First-principles data

## subsurface interstitial N under the Al-terminated θ-CuAl2(001) surface, the most weakly bound atom of an adsorbed layer of 5.5 N atoms/nm² (4 per cell), with the others left on the surface, most stable site 2.15 to 5 Å deep
rev-vdW-DF2 results
height of N relative to the top atomic plane of the clean surface: -3.46 Å
nearest N–Al separation: 1.89 Å
distance from N to its nearest N neighbor in the adlayer: 4.51 Å
Bader net atomic charge Q(N): -2.36 e

## N in-diffusion saddle point for the Al termination of Al3Ta(110), 1.4 N/nm², most stable subsurface site at depth ≤ 2.15 Å ↔ most stable site at depth 2.15–5 Å
rev-vdW-DF2 results
height of N relative to the top atomic plane of the clean surface: -2.66 Å
nearest N–Al separation: 1.80 Å
nearest N–Ta separation: 2.14 Å
Bader net atomic charge Q(N): -2.20 e